First-principles data

According to a learned potential, quasi-harmonic to first order, on a structure that the potential relaxed and DFT didn't, CrO2 (Pbcn) has a coefficient of linear thermal expansion parallel to c at 300 K (machine learning force field) of 2.1 ppm/K. In the lab, CrO2 (tetragonal, P42/mnm) shows a linear thermal expansion coefficient of -14.9 10⁻⁶/K (along c, 298 K).